Computed values

[GGA-PBEsol] Mo2WCo5Ni4 (space group Pmm2), at 6 GPa: volume per atom = 11 Å³ per atom
[GGA-PBEsol] LaYAl2 (space group Amm2): mass density = 4.610 g/cm³, mean NN distance = 2.928 Å, lattice constant a = 4.516 Å, lattice constant b = 3.708 Å, lattice constant c = 12.12 Å, minimum distance from Al to any other atom = 2.730 Å